At the scalar-relativistic ωB97M-V level, an isolated pair of neutral Sc and Ti atoms (lowest electronic state found, classical scattering by the repulsive part of the potential, by centre-of-mass energy) (remark: not checked against measurements) shows a σ_m at 100 eV of 3.21 Å², a σ_m at 300 eV of 1.88 Å², a σ_m at 1000 eV of 0.969 Å² and a σ_m at 3000 eV of 0.452 Å².
According to scalar-relativistic ωB97M-V, an isolated S⁰–Fe⁰ atom pair (CM-frame energies, classical scattering off the repulsive wall of the lowest electronic state found) (remark: not checked against measurements) has a σ_m at 100 eV of 2.91 Å², a σ_m at 300 eV of 1.78 Å², a σ_m at 1000 eV of 0.902 Å² and a σ_m at 3000 eV of 0.420 Å².
At the scalar-relativistic Hartree-Fock level, an isolated S⁰–Cu⁰ atom pair (CM-frame energies, classical scattering off the repulsive wall of the lowest electronic state found) (remark: not checked against measurements) shows a σ_m at 100 eV of 2.94 Å², a σ_m at 300 eV of 1.77 Å², a σ_m at 1000 eV of 0.939 Å² and a σ_m at 3000 eV of 0.443 Å².
According to scalar-relativistic LDA, an isolated neutral He–He atom pair (CM-frame energies, classical scattering off the repulsive wall of the lowest electronic state found) (remark: the same calculation in r2SCAN missed its lab check on noble gases' repulsion below 80 eV) has a σ_m at 100 eV of 0.302 Å² and a σ_m at 300 eV of 0.0825 Å².
At the scalar-relativistic ωB97M-V level, an isolated pair of neutral V and Hf atoms (lowest electronic state found, classical scattering by the repulsive part of the potential, by centre-of-mass energy) (remark: not checked against measurements) shows a σ_m at 100 eV of 3.92 Å², a σ_m at 300 eV of 2.55 Å², a σ_m at 1000 eV of 1.47 Å² and a σ_m at 3000 eV of 0.792 Å².
According to scalar-relativistic MP2, an isolated Lu⁰–Ir⁰ atom pair (CM-frame energies, classical scattering off the repulsive wall of the lowest electronic state found) (remark: not checked against measurements; less sure, as one determinant describes the pair poorly; far from CCSD(T), as second order isn't enough) has a σ_m at 100 eV of 4.97 Å² and a σ_m at 300 eV of 3.44 Å².
According to scalar-relativistic MP2, an isolated Sn⁰–Bi⁰ atom pair (CM-frame energies, classical scattering off the repulsive wall of the lowest electronic state found) (remark: not checked against measurements) has a σ_m at 100 eV of 5.97 Å² and a σ_m at 300 eV of 3.97 Å².
At the scalar-relativistic CCSD(T) level, an isolated Se⁰–La⁰ atom pair (CM-frame energies, classical scattering off the repulsive wall of the lowest electronic state found) (remark: not checked against measurements; less sure, as one determinant describes the pair poorly) shows a σ_m at 100 eV of 5.43 Å², a σ_m at 300 eV of 3.34 Å², a σ_m at 1000 eV of 1.80 Å² and a σ_m at 3000 eV of 0.945 Å².
At the scalar-relativistic Hartree-Fock level, an isolated pair of neutral Se and Nb atoms (lowest electronic state found, classical scattering by the repulsive part of the potential, by centre-of-mass energy) (remark: not checked against measurements) shows a σ_m at 100 eV of 4.74 Å², a σ_m at 300 eV of 2.90 Å², a σ_m at 1000 eV of 1.52 Å² and a σ_m at 3000 eV of 0.811 Å².
At the scalar-relativistic CCSD(T) level, an isolated Ga⁰–Xe⁰ atom pair (CM-frame energies, classical scattering off the repulsive wall of the lowest electronic state found) (remark: not checked against measurements) shows a σ_m at 100 eV of 4.89 Å² and a σ_m at 300 eV of 3.00 Å².
According to scalar-relativistic LDA, an isolated Mn⁰–Sn⁰ atom pair (CM-frame energies, classical scattering off the repulsive wall of the lowest electronic state found) (remark: not checked against measurements) has a σ_m at 100 eV of 4.42 Å², a σ_m at 300 eV of 2.73 Å², a σ_m at 1000 eV of 1.44 Å² and a σ_m at 3000 eV of 0.766 Å².
According to scalar-relativistic r2SCAN, an isolated Tc⁰–Ta⁰ atom pair (CM-frame energies, classical scattering off the repulsive wall of the lowest electronic state found) (remark: not checked against measurements) has a σ_m at 100 eV of 4.58 Å², a σ_m at 300 eV of 3.16 Å², a σ_m at 1000 eV of 1.90 Å² and a σ_m at 3000 eV of 1.07 Å².